Simulation summary

[DD-r2SCAN] monoclinic hafnium oxide (P2_1/c, monoclinic), Ti_i defect, spin magnetic moments of 0 and 1 μB in charge states +2 and +1, respectively (remark: the spin is unsure; a lower electronic state was found; such values missed their lab check): vertical emission energy for radiative electron capture at charge state +2 = 1.09 eV, vertical optical transition energy for electron ionization at q = +1 = 2.85 eV